Simulation summary

Task: estimate the HSE06 result for interstitial O near the SiO₂/Al₀.₂₅Ga₀.₇₅N interfaces on both polar faces (2.4 Å into the Al0.25Ga0.75N from interface 2, the N face, (000-1), of Al0.25Ga0.75N against SiO2, bonded to 2 Al + 2 Ga at charge +2, bonded to 2 Al + 1 Ga at charge -2) (remark: one site in one model; a metastable level; this method missed its lab check).
Answer: ε(0/-1) − E_VBM, Al₀.₂₅Ga₀.₇₅N 2.99 eV, thermodynamic transition level (0/-1), energy below the conduction band edge of Al₀.₂₅Ga₀.₇₅N 0.73 eV, thermodynamic charge-state transition energy (0/-1) measured from the valence band top of amorphous SiO₂ 3.89 eV and energy from the 0/-1 transition level up to the amorphous SiO₂ CBM 3.58 eV

Q: What does HISS give for a Ge vacancy with added H near the interface of pseudomorphic Si0.5Ge0.5 on Si(001) (3.5 Å into the Si0.5Ge0.5 from interface 1) (remark: one site in one model; a nearby site is lower; a lower state of another sort isn't counted; not checked against measurements)?
A: The binding energy with respect to atomic H (positive = exothermic binding), q = 0 → 0 is 3.13 eV and the E_bind(H) (relative to the isolated atom, εF at the VBM of Si₀.₅Ge₀.₅, positive if exothermic) is 3.13 eV.

Q: What does harmonic transition-state theory on RPBE//rev-vdW-DF2 give for (CH₃)₃CNH₂* → CH₃C(CH₂)(CH₃)NH₂* + H* on Ir(111) already carrying 2.9 × 10¹⁴ CH₂CHCH₂/cm² (1.03 nm² cell) (remark: any barrier to entering the layer is left out; may be too fast, as any rise to the separated fragments isn't counted)?
A: The log10 of the probability of reaction per impinging gas molecule at 300 °C, provided the layer does not block it is -21.0.

Task: estimate the r2SCAN+rVV10 result for the ligand transfer F* + HCl → Cl* + HF, which hands Cl to a top Sc atom (originally bonded to 6 F) on ScF₃(100) surface at a six-coordinate site (1.62 nm² cell) (remark: not checked against measurements).
Answer: binding energy of the reactant on the surface before reaction (negative if bound) -0.40 eV, energy change of reaction, separated reactants to products after desorption 0.17 eV, ΔE_rxn (separated reactants → adsorbed products, before desorption) -1.12 eV, E_des(product) 1.28 eV and ΔEr between separated reactants and separated products, surface in its lowest-lying structure found 0.04 eV

Q: What does binary-encounter-Bethe (BEB) theory on G0W0 levels//ωB97X-D3(BJ) give for gaseous SiF3(NH2) (name: aminotrifluorosilane) (remark: not checked against measurements)?
A: The Maxwellian-averaged ionization rate coefficient at an electron temperature of 2 eV is 4.4e-17 m³/s, the Maxwellian-averaged ionization rate coefficient at an electron temperature of 3 eV is 5.3e-16 m³/s, the Maxwellian-averaged ionization rate coefficient at an electron temperature of 5 eV is 5e-15 m³/s and the Maxwellian-averaged ionization rate coefficient at an electron temperature of 10 eV is 3.7e-14 m³/s.

Task: estimate the r2SCAN+rVV10 result for a shorted capacitor of polar (Pca21) Hf0.5Zr0.5O2 (001) between N-ended TiN(111) electrodes (8 cation planes thick, ordered alloy, rock-salt TiN strained to fit the film, abrupt single-domain model, polarization counted from cubic fluorite, with 1 O removed for each outermost cation at its top interface, polarized toward the top interface, planes counted from the interface that the polarization points away from) (remark: not checked against measurements; an electrode reconstructed).
Answer: mean Bader charge per cation in cation plane 1 2.61 e, mean Bader charge per cation in cation plane 2 2.67 e, mean Bader charge per cation in cation plane 3 2.67 e, mean Bader charge per cation in cation plane 4 2.67 e, mean Bader charge per cation in cation plane 5 2.67 e and mean Bader charge per cation in cation plane 6 2.67 e

Q: What does r2SCAN give for near-interface W_Ga plus F in an a-HfO₂/a-InGaZnO₄ stack (6.1 Å into the amorphous InGaZnO4 from interface 1) (remark: one site in one model; includes a wider rearrangement of the stack; an unsure charge correction; not checked against measurements)?
A: The binding energy (positive if bound) relative to interstitial F 5.0 Å into the amorphous InGaZnO₄, Fermi level at the VBM of amorphous InGaZnO₄ is -0.03 eV, the F binding energy relative to interstitial F 5.0 Å into a-InGaZnO₄, positive if bound, EF at midgap of a-InGaZnO₄ is -0.03 eV and the binding energy relative to interstitial F 5.0 Å into amorphous InGaZnO₄, bound positive, Fermi level at the amorphous InGaZnO₄ conduction band edge is -0.03 eV.

Q: What does rev-vdW-DF2 on r2SCAN+rVV10 geometries give for the reaction Al-N + H2 → Al-H + H-N of one molecule with one Al-N bond in amorphous-phase Al₃O₃N (at one 1.97 Å bond picked as typical, with the attacked Al bonded to 3 O and 2 N, and the leaving N to 4 Al at angles of 88°, 98° and 124° to the bond) (remark: not checked against measurements; a learned potential made the glass; other bonds change too; the search is unsure in glasses with a metal)?
A: The pre-reaction complex (PRC) formation energy from the free gas molecule and the empty glass host is 0.94 eV.